DFT results

compound, symmetry, functional, remark, magnetic moment [Bohr magnetons per atom]
Fe2Ga9RuSc3, No. 123, r²SCAN, -, 0.0
K2Co3(P2O7)2·2H2O, No. 14, r2SCAN+U, -, 0.0
ZnGeN2 (zinc germanium nitride), No. 122, r²SCAN, -, 0.0
Cs3(TeO3)I, P3, r²SCAN, -, 0.0
BiCuTiO4, Cc, r2SCAN+rVV10, -, 0.0
HfNbSi2, No. 31, r²SCAN, -, 0.0
NaSc5Ti2VN9, P3m1, r²SCAN, -, 0.0
CuS4SbTi, No. 74, r2SCAN+rVV10, -, 0.0
YCrNbO6, Pc, r2SCAN+U, the magnetic order is undecided, 0.2
Mn2Co4Ga, R-3m, r²SCAN, -, 1.8
C2Mn2SiTa, No. 194, r²SCAN, the magnetic order is undecided, 0.0
antiperovskite BiCa3N, -, r2SCAN+rVV10, -, 0.0
CdNiPd2Rh2Zn4, No. 123, r²SCAN, -, 0.0
AlSnO2, P212121, r2SCAN+rVV10, -, 0.0
BiNbO6Re, No. 33, HSE, -, 0.0
Ti5Co2B12, Immm, r²SCAN, -, 0.0
O6RuTi2, No. 65, r2SCAN+U, -, 0.0
SrCO3 (strontium carbonate), No. 190, r²SCAN, -, 0.0
Ba2GeSiP4, P-1, r²SCAN, -, 0.0
Cu3Sb2, I4/mmm, r2SCAN+rVV10, -, 0.0
YZr2Te3, P-62m, r2SCAN+rVV10, the magnetic order is undecided, 0.0
CaCrSb, No. 129, r2SCANh, -, 0.0
CoFeLi4S4, No. 111, r²SCAN, -, 0.0
Sn2Ge, Cmcm, r²SCAN, -, 0.0